First-principles data

## delafossite-type CuNbN2(01-12) slab
r²SCAN results
ionization potential: 4.96 eV

## triclinic Ag4Ir3W(SO4)8 (P-1)
r²SCANh results
remark: the magnetic order is undecided
largest local moment: 1.46 μ_B
μ_0M_s: 0.06 T

## chalcopyrite BeSiAs2(110) slab
the study of adsorption in HSE06 (starting from r²SCAN's structures) results
ΔE_ads(CO) at the HSE06 level: -0.71 eV

## monoclinic BaW2O6 (C2/m)
HSE results
computed E_g: 2.50 eV

## cubic Ga7AlAs8 (F-43m)
HSE06 with spin-orbit coupling results
SOC-induced band gap narrowing (HSE06): 0.12 eV

## orthorhombic CsLuCdSe3 (Cmcm)
r²SCAN+rVV10 results
shear elastic modulus: 19 GPa
modulus of elasticity: 47 GPa

## tetragonal Y3Co4B4N3 (I4/mmm)
r²SCAN results
shear elastic modulus: 115 GPa
modulus of elasticity: 293 GPa

## hexagonal HfCu2 (P6/mmm)
r²SCAN results
shear elastic modulus: 55 GPa
modulus of elasticity: 146 GPa

## cubic Y12Ni6Pb (Im-3)
r²SCAN+rVV10 results
shear elastic modulus: 30 GPa
modulus of elasticity: 77 GPa

## LiSmS2 (R-3m)
HSE results
remark: 4f levels left out
computed E_g: 2.69 eV

## Ti3SnC2 (P63/mmc)
DFT-LDA results
B_0: 184 GPa

## rhombohedral SrNi4As2 (R-3m)
GGA-PBEsol results
surface energy of the most stable facet and termination: 0.94 J/m²
work function of the most stable termination of the lowest-energy surface: 3.21 eV